DFT results

We ran HSE06 on r2SCAN geometries on an O atom (bonded to 1 In, 1 Ga and 2 Zn; 2.81 Å from the defect) at an O vacancy with one H 2.7 Å away (charge -1; as H on metal; the missing O was bonded to 1 In and 3 Zn; the metals nearest to the vacant site are In at 1.4 Å, Zn at 2.2 Å, Zn at 2.4 Å, Zn at 3.0 Å and In at 3.2 Å) in amorphous InGaZnO₄ (a-InGaZnO₄) (remark: such values missed their lab check; a learned potential made the glass; metals trap two of the electrons, and in HSE06 such forms are almost never as stable as charge +1; includes a lasting rearrangement of the glass) and found that its nuclear quadrupole coupling constant C_Q of ¹⁷O is -3.33 MHz.